According to r²SCAN, interstitial sulfur diffusion in cuprite Cu2O (path: the lowest for long-range travel, charge 0) (remark: a rival form or path lies close; the supercell may bias an open shell's anisotropy; an unconfirmed saddle; depends on the cell's size; not checked against measurements) has a migration barrier at -2% biaxial strain in the (001) plane in the most favourable orientation of 0.753 eV.